{"formula": "α-quartz silica", "sg": "P3_221, No. 154", "case": "complex formed by the O self-interstitial and As replacing Si, charge +1, C1 symmetry", "xc": "HSE06 at r2SCAN's lattice", "length of the defect's O-O bond [Å]": 1.436}
{"formula": "IGZO", "sg": "P2/m, No. 10", "case": "O self-interstitial, Ga and Zn ordered in rows, charge 0, C1 but nearly Cs symmetry", "xc": "HSE06 at r2SCAN's lattice", "length of the defect's O-O bond [Å]": 1.418}